Computed values

* tetragonal intermetallic MnNi6In (space group No. 123): PBEsol+DMFT largest screened d-shell local moment in the paramagnetic phase 3.412 μ_B, max. instantaneous d moment 3.606 μ_B
* rhombohedral Bi2MnGeS6 (space group No. 146), Sb atom occupying a Bi lattice site (site 1 of 2), substituted fraction x = 1/6: PBEsol+DMFT (remark: not the ground state) largest screened d-shell local moment in the paramagnetic phase 4.666 μ_B, max. instantaneous d moment 4.704 μ_B
* orthorhombic intermetallic RuAg2Zn5 (space group No. 69): PBEsol+DMFT largest screened d-shell local moment in the paramagnetic phase 0.132 μ_B, max. instantaneous d moment 1.309 μ_B
* RuCoCu2 (space group P4/mmm), (110) surface, 3.5 Å film: PBEsol+DMFT largest screened d-shell local moment in the paramagnetic phase 1.612 μ_B, max. instantaneous d moment 1.843 μ_B, ratio of the quasiparticle effective mass to the band mass 4.168
* Ag2InNiF8 (space group P2/m): PBEsol+DMFT largest screened d-shell local moment in the paramagnetic phase 1.902 μ_B, max. instantaneous d moment 1.928 μ_B
* Cr5NiS8 (space group P-1), (100) surface, 10.1 Å film: PBEsol+DMFT (remark: not the ground state) largest screened d-shell local moment in the paramagnetic phase 2.713 μ_B, max. instantaneous d moment 3.058 μ_B
* Zr2VN2 (space group C2/m), (110) surface, 4.1 Å film: PBEsol+DMFT largest screened d-shell local moment in the paramagnetic phase 0.204 μ_B, max. instantaneous d moment 1.745 μ_B, ratio of the quasiparticle effective mass to the band mass 1.093
* CuCoGaO4 (space group Imma): PBEsol+DMFT (remark: not the ground state) largest screened d-shell local moment in the paramagnetic phase 3.790 μ_B, max. instantaneous d moment 3.815 μ_B
* tetragonal intermetallic Ir3Co(100) surface (space group No. 139), 5.6 Å thin film: PBEsol+DMFT largest screened d-shell local moment in the paramagnetic phase 1.119 μ_B, max. instantaneous d moment 1.766 μ_B, ratio of the quasiparticle effective mass to the band mass 1.705
* orthorhombic copper aluminum titanium sulfide CuAlTiS4 (space group No. 74): PBEsol+DMFT largest screened d-shell local moment in the paramagnetic phase 0.028 μ_B, max. instantaneous d moment 1.433 μ_B
* monoclinic intermetallic FeCo6Al5 (space group No. 12), Ga atom occupying an Al lattice site (site 3 of 3), substituted fraction x = 1/15: PBEsol+DMFT largest screened d-shell local moment in the paramagnetic phase 2.551 μ_B, max. instantaneous d moment 2.762 μ_B
* hexagonal intermetallic Fe3Sn (space group No. 194): PBEsol+DMFT largest screened d-shell local moment in the paramagnetic phase 1.645 μ_B, max. instantaneous d moment 2.249 μ_B, ratio of the quasiparticle effective mass to the band mass 4.324
* WMo2VTe8 (space group P-6m2), neutral Mo interstitial, 36-atom cell: PBEsol+DMFT largest screened d-shell local moment in the paramagnetic phase 0.131 μ_B, max. instantaneous d moment 1.861 μ_B
* hexagonal titanium aluminum oxide Ti2AlO (space group No. 194), neutral Ti antisite on the Al site, supercell of 32 atoms: PBEsol+DMFT largest screened d-shell local moment in the paramagnetic phase 0.165 μ_B, max. instantaneous d moment 1.647 μ_B
* orthorhombic intermetallic CaRhIn4 (space group No. 51): PBEsol+DMFT largest screened d-shell local moment in the paramagnetic phase 0.000 μ_B, max. instantaneous d moment 1.118 μ_B
* trigonal intermetallic Mn2Ga2Sn(10-10) surface (space group No. 164), 3.8 Å thin film: PBEsol+DMFT largest screened d-shell local moment in the paramagnetic phase 3.687 μ_B, max. instantaneous d moment 3.787 μ_B